| crystal | system | theory | remark | Ga 2p BE shift vs. the defect-free film's Ga mean (average of 6 Ga sites) [eV] | minimum Ga 2p core-level binding-energy shift over 6 Ga sites (relative to the Ga mean in the defect-free film) [eV] | Ga 2p chemical shift with respect to the average Ga 2p binding energy in the defect-free film, highest of 6 sites where that atom is gallium [eV] |
|---|---|---|---|---|---|---|
| amorphous phase of InGaZnO4 (3 K/ps quench) | nearest metal to an H on metal at an O vacancy holding one H (charge -1; with two electrons trapped on metals) | LAK ΔSCF on r2SCAN geometries | not checked against measurements; a learned potential made the glass; without the cell's charged background, about 0.2 eV higher per unit of positive charge; most sites may ionize in a larger cell; some sites include a lasting rearrangement of the glass; most sites are probably less stable than at charge +1 | -0.17 | -0.64 | 0.14 |